Simulation summary

| formula | method | remark | point-defect segregation energy from bulk NiSi$_2$ (negative if exothermic) [eV] |
|---|---|---|---|
| diffusion of the interstitial H along the Σ5 (210)[001] symmetric tilt grain boundary in fluorite NiSi2 | DFT-PBEsol | not checked against measurements | -1.15 |